Simulation summary

| Formula | System | Theory | Remark | Reverse activation barrier from the separately adsorbed products [eV] |
|---|---|---|---|---|
| CH₃CH₂OH* → CH₃CH₂O* + H* on Mo(110) already carrying 10.7 × 10¹⁴ O adatoms/cm² | surface cell area 1.12 nm² | rev-vdW-DF2 | this method missed its lab check on clean surfaces' barriers; the layer rearranges into a lower form than its reference; the layer has a lower arrangement that the search missed | 1.87 |
| Si₃H₈* → SiH₃SiHSiH₃* + H* on the Ni-terminated (100) surface of δ-Ni₂Si (b < a < c setting) with 5.7 CO/nm² preadsorbed | surface cell area 1.05 nm² | r2SCAN+rVV10//rev-vdW-DF2 | the same calculation in rev-vdW-DF2 missed its lab check on clean surfaces' barriers; the layer rearranges into a higher form than its reference, and a lower one may exist; an adsorbate has partly split | 1.18 |
| the reaction SiH4* → SiH3* + H* on Si-terminated IrSi(011) (axes b < a < c) precovered with 5.7 F per nm² | 1.57 nm² cell | rev-vdW-DF2 | this method missed its lab check on clean surfaces' barriers; the surface itself rearranges; an adsorbed state may be short-lived; the layer rearranges into a lower form than its reference; the layer has a lower arrangement that the search missed; the saddle has no imaginary mode on a rigid slab | 1.00 |
| step HCOOH* → COOH* + H* on TMM-precovered Ru(10-15) (2.2 TMM/nm²) | 1.35 nm² cell, tmm: trimethylenemethane | optB88-vdW//rev-vdW-DF2 | the same calculation in rev-vdW-DF2 missed its lab check on clean surfaces' barriers; the layer rearranges into a lower form than its reference; the layer has a lower arrangement that the search missed; the barrier may be too high, as the path starts above the reactants' lowest state; counts from the reactant's rearranged layer; the top may be too high, as its layer is in a higher form than the reactant's; the search may have missed a lower arrangement of the layer | 1.09 |